## monoclinic sodium cuprate(III) (C2/m)
AMSET (r2SCAN's bands fitted to HSE06's, with spin-orbit coupling) results
AMSET-calculated mobility at 300 K for a hole concentration of 10¹⁹ cm⁻³: 3 cm²/(V s)
polar optical phonon scattering rate of holes in the pure crystal at 300 K: 111.5 per ps
POP share of the total hole scattering rate at 300 K (pure crystal): 94 %